Q: What does hybrid DFT (HSE06) give for AuSi2P3 (Cc)?
A: The theoretical least direct gap is 0.73 eV.

Task: estimate the hybrid DFT (HSE06) result for Al2CuAgTe4 (I-4).
Answer: theoretical least direct gap 2.13 eV

Task: estimate the hybrid DFT (HSE06) result for TaHfZnN3 (R3m).
Answer: theoretical least direct gap 1.46 eV

Task: estimate the hybrid DFT (HSE06) result for CuNOF4 (Cc).
Answer: theoretical least direct gap 3.56 eV